Calculated properties

reaction [As(OH)3] + H4SiO4 ⇌ [As(H3SiO4)(OH)2] + H2O in aqueous solution, ligand, in any protonation state: silicate
functional: ωB97M-V/C-PCM//B3LYP-D4 with no outer waters
remark: not checked against measurements, and ωB97M-V/SMD's mean absolute error on binding constants is 8.1 log units
base-10 logarithm of the equilibrium constant at 25 °C: -0.7

In-Ga-Zn oxide (amorphous, 1:4:1 metal atomic ratio), O vacancy (charge +1; the missing O was bonded to 1 In and 2 Ga; nearest metals Ga at 1.7 Å, In at 2.2 Å, Ga at 2.7 Å, In at 3.4 Å and Ga at 3.4 Å)
functional: hybrid DFT (HSE06)
remark: not checked against measurements; a learned potential made the glass
energy with respect to the mean of the two adjacent charge states (positive means this state is never stable): 0.68 eV

amorphous Al2O3 MIM capacitor with (110)-oriented Mo electrodes, 6.2 added O atoms per nm² and one Mo replaced by Si, at interface 1, in the electrode monolayer next to the oxide, with 6 Mo–defect and 3 O–defect bonds, 8.9×10¹³ cm⁻²
functional: DFT (r2SCAN)
remark: one site in one model; only its sign was checked against measurements
ΔΦ_e, positive for increasing effective work function: 0.23 eV

clean hexagonal La2O3(0001), O atom (in CH3O; bonded to C, and to 3 La of the surface; accepting an H bond from O) of reacted MeOH (split into CH3O (on La) and H (on La and O)), adsorption density 0.83 nm⁻²
functional: r²SCAN ΔSCF on r²SCAN+rVV10 geometries
remark: its lab check passed, but had no case like this; other products may be lower; a little less sure, as it converged slowly
O 1s XPS binding energy referred to the vacuum level of the surface before adsorption and calibrated to a single measured peak: 535.03 eV

Al(C2H5)2(hfac) adsorbed on Al-terminated θ-CuAl2(001), hfac: hexafluoroacetylacetonate
functional: r²SCAN+rVV10//rev-vdW-DF2
remark: the same calculation in rev-vdW-DF2 missed its lab check
energy of adsorption (negative = exothermic): -2.66 eV
formation energy referenced to solid Al and gas-phase CH4, H2O, HF and H2: 9.06 eV

the aqueous equilibrium [Au(H2O)2]⁺ + NH2OH ⇌ [Au(NH2OH)(H2O)]⁺ + H2O, ligand, in any protonation state: hydroxylamine
functional: r²SCAN-D4/SMD//B3LYP-D4 with 12 explicit outer waters
remark: the same calculation in ωB97M-V/SMD missed its lab check; the method's mean absolute error on like measurements is 1.9 log units
log10 of the complex formation constant at 25 °C: 9.6

N(CH3)2 detachment step on Al–Ir-terminated IrAl(110) (AlCp(N(CH3)2)2* → AlCp(N(CH3)2)* + N(CH3)2*)
functional: harmonic transition-state theory on rev-vdW-DF2
remark: this method missed its lab check on barriers
base-10 logarithm of the forward reaction rate constant in s⁻¹ at 200 °C: 1.8
base-10 logarithm of the forward reaction rate constant in s⁻¹ at 300 °C: 3.8
base-10 logarithm of the forward reaction rate constant in s⁻¹ at 400 °C: 5.2
log10 of the site-normalized backward rate constant in s⁻¹ at unit coverages, 300 °C: 3.5
log10 of the reaction probability per incident gas molecule at 300 °C: 0.0

SiPh(OMe)3 adsorbed on W(110), with half a layer of O in threefold hollows (2×1), undissociated, 0.59 molecules/nm²
functional: vdW-DF2
remark: not checked against measurements
adsorption energy, defined as E(adsorbate/surface) − E(surface) − E(free adsorbate): -1.04 eV

In-Ga-Zn oxide (amorphous, 1:2:1 metal atomic ratio), O atom (of a hydroxyl; neighbours Ga at 1.87 Å (which has 4 O), In at 2.13 Å (5 O); H at 1.001 Å; 1.0 Å from the defect) at interstitial H (charge +1; as a hydroxyl; nearest metals In at 2.5 Å, Ga at 2.5 Å, In at 2.6 Å, Ga at 3.0 Å and Ga at 3.0 Å)
functional: r²SCAN with half a core hole
remark: such values missed their lab check; a learned potential made the glass; includes a lasting rearrangement of the glass
O K-edge NEXAFS onset shift referenced to the same atom without the defect: 1.31 eV
O K-edge NEXAFS centroid shift referenced to the same atom without the defect: 1.41 eV

single indium adatom on suspended monolayer MoS2 (1H polytype) without defects, adsorbed state, 81-atom supercell of the sheet
functional: HSE06+rVV10 on r²SCAN+rVV10 geometries
remark: the spin state depends on the k-mesh
highest occupied eigenvalue aligned to the electrostatic vacuum potential on the atom's side: -4.10 eV
LUMO energy relative to the vacuum level on the atom's side: -3.80 eV

In-Ga-Zn oxide (amorphous, 2:2:1 metal atomic ratio), O atom (bonded to 1 In and 2 Ga; 3.66 Å from the defect) at interstitial H (charge -1; as a hydroxyl; nearest metals Ga at 2.4 Å, Zn at 2.6 Å, Zn at 2.6 Å, In at 2.8 Å and Ga at 2.9 Å)
functional: DFT (r2SCAN)
remark: such values missed their lab check; a learned potential made the glass; it may ionize in a larger cell; metals trap two of the electrons, and in HSE06 such forms are almost never as stable as charge +1
NQCC C_Q for ¹⁷O: 3.69 MHz
electric-field-gradient (EFG) asymmetry η: 0.82

IGZO [R3m], germanium-for-zinc substitution
functional: DD-RSH-CAM
minimum Ge–O interatomic distance in charge state +2: 1.77 angstrom
off-center displacement of Ge (charge state +2): 0.02 angstrom

N at the coincidence interface of Ir(111) with two sheets of graphene, one solute atom per 0.83 nm², matched at 13:16 surface cells, rotated by 13.9°, graphene strained by -0.5% and -0.5%
functional: rev-vdW-DF2
remark: the same calculation in r2SCAN missed its lab check; an idealized interface, with no sites tried inside the graphene
Rice-Wang ΔW_sep per solute, solute retained on the cleaved Ir surface (< 0 embrittling): -0.14 eV

β-Ga2O3 (C2/m) with Sb on 4.17% of the Ga sites (1.6×10²¹ cm⁻³), periodic array of neutral dopants, site beside 6 O, at the undoped r2SCAN lattice, site symmetry m, no spin-orbit coupling
functional: HSE06 on r²SCAN geometries
remark: not checked against measurements; another form is close in energy, and other methods may prefer it
dopant-induced energy shift of the lowest-lying state split from the valence-band edge: -0.060 eV
share of the valence-band-edge spectral weight in the lowest split level: 15 %
change in energy with doping of the next-to-lowest level arising from valence band edge splitting: -0.013 eV
spectral weight in the next-to-lowest level arising from valence band edge splitting: 78 %

amorphous SiO2 surface bearing 4.1 OH groups per nm², reaction C2H2N3* + H2O → triazole + OH* at a full inhibitor layer of 1,2,4-triazole (bound by triazole + OH* → C2H2N3* + H2O; 3.4 per nm²), cell footprint 1.45 nm², gas pressure set to 10 Pa
functional: transition-state theory on optB88-vdW//r²SCAN+rVV10
remark: r2SCAN+rVV10 missed its lab check on layers' densities and losses; one patch of a glass that a learned potential made; the slab has a lower form
Arrhenius parameter E_a for the rate constant from the adsorbed state at 250 °C: 0.21 eV
decadic logarithm of the rate coefficient in s⁻¹ for reaction out of the adsorbed state at 250 °C: 11.1
log10 of the rate constant of the reverse reaction in s⁻¹ at 250 °C: 5.6
Arrhenius-form activation energy for release of the gaseous product from the surface at 250 °C: 0.65 eV
decadic logarithm of the rate constant for release of the gaseous product from the surface in s⁻¹ at 250 °C: 10.4
log10 γ (γ = reaction probability per collision) at 250 °C: -1.0

zinc blende AlN with Sr on 16.7% of the cation sites and Sn on 16.7% of the cation sites, stress-free, one quasi-random Al32Sr8Sn8N48 cell
functional: r²SCAN+rVV10
V per cation: 25.01 Å^3